B4AsN3 [P-43m]
functional: revPBE
mixing energy relative to BN and BAs in the F-43m structure: 679.9 meV/atom